{"compound": "titanium oxide TiO₂", "space_group": "Pnma", "system": "(010) surface, thickness t = 3.7 Å", "method": "hybrid DFT (HSE06)", "calculated band gap [eV]": 5.11, "experiment": "bulk TiO2 (phase not stated): band gap 3.2 eV"}
{"compound": "WTi₃Si₃Ge", "space_group": "Pm", "system": "Al substitutional on Si (Al_Si) (next to 4 Ge, 2 Si, 4 Ti and 2 W), 16.7% Al-doped", "method": "DFT (r2SCAN)", "N(E) within ~0.4 eV of E_F [states/eV per atom]": 0.508}
{"compound": "Si₄Ge₃Sn", "space_group": "Pm", "method": "PET-MAD-S 1.6 (machine-learned potential)", "formation energy [eV per atom]": 0.07}
{"compound": "CdP₂SnS₆", "space_group": "R3̄", "system": "2D sheet, 2L", "method": "DFT-LDA", "EA [eV]": 4.19}
{"compound": "vanadium chromium boride VCrB₄", "space_group": "Immm", "method": "DFT (PBEsol)", "mean Cr–neighbor distance (12 nearest neighbors) [Å]": 2.261}
{"compound": "In2Ga3N2As3", "space_group": "Imm2", "system": "(100) surface, 3.9 Å film", "method": "rSCAN", "work function [eV]": 4.63}
{"compound": "Cu₂CdSiSe₄", "space_group": "I4̄", "system": "Mn substitutional on Cu (Mn_Cu) (site 2 of 2), 25% Mn-doped", "method": "DFT (PBEsol)", "unit cell dimension a [Å]": 5.640, "c-axis lattice parameter [Å]": 11.38, "doped-site bond distance d_avg, averaged over the 4 nearest neighbours [Å]": 2.445, "ΔV_atom/V_atom [%]": 2.420}
{"compound": "NaCl-type GaN", "system": "neutral Ga vacancy (V_Ga), supercell of 32 atoms", "method": "DFT (PBE)", "remark": "doubtful: the moment doesn't fit the electron count, so bands are partly filled on this k-mesh", "net magnetic moment of the simulation cell (spin only) [Bohr magnetons]": 1.283, "maximum site-projected spin moment [Bohr magnetons]": 0.084}
{"compound": "Fe₂PtPd intermetallic", "space_group": "Pmmm", "system": "(110) surface, thickness t = 6.5 Å", "method": "DFT (PBE)", "work function [eV]": 4.80}
{"compound": "SiSn", "space_group": "P3m1", "system": "(112̄0) surface, H-terminated 4.3 Å slab", "method": "SevenNet-0 (machine-learned potential)", "γ (relative to bulk and molecular H₂) [J m-2]": 0.118}
{"compound": "HfZr2N3", "space_group": "P-3m1", "system": "(10-10) surface, 8.4 Å film", "method": "DFT (PBE)", "N(E) within ~0.2 eV of E_F [states/eV per atom]": 0.506}
{"compound": "magnesium cadmium zinc oxide Mg₂CdZn₃O₆", "space_group": "P3m1", "system": "Ga substitutional on Zn (Ga_Zn) (site 1 of 3), 8.33% Ga-doped", "method": "DFT (PBEsol)", "unit cell dimension a [Å]": 3.052, "c-axis lattice parameter [Å]": 15.12, "doped-site bond distance d_avg, averaged over the 6 nearest neighbours [Å]": 2.049, "ΔV_atom/V_atom [%]": 0.650}
{"compound": "scandium copper indium oxide ScCu₃In₂O₆", "space_group": "C2/m", "method": "DFT (PBEsol)", "remark": "doubtful", "average ε_∞": 5.645}
{"compound": "GeSb₂Te₄", "space_group": "R3m", "system": "2D sheet, 1-layer", "method": "PET-MAD-S 1.6 (machine-learned potential)", "remark": "doubtful: it includes the strain energy of another functional's geometry", "formation energy [eV per atom]": -0.09}
{"compound": "Y2Sc3AlN6", "space_group": "P3m1", "system": "Ba substituting for Y (site 2 of 2), 16.7% Ba", "method": "DFT-LDA", "calculated E_LUMO − E_HOMO [eV]": 0.000}
{"compound": "PdPBr", "space_group": "P212121", "method": "LAK", "remark": "doubtful: it includes the strain energy of another functional's geometry", "formation energy [eV per atom]": -0.24}